Calculated properties

the gas-phase abstraction ScBr3 + SiCl3 → ScBr2 + SiBrCl3 was studied in ωB97X-D3(BJ), where its length of the first reactant's scandium–bromine bond undergoing reaction equals 2.41 angstrom, its Mayer's bond order for the reacting scandium-bromine bond in the first-listed reactant equals 1.12 and its Hirshfeld atomic charge on scandium in reactant 1 equals 0.59 e.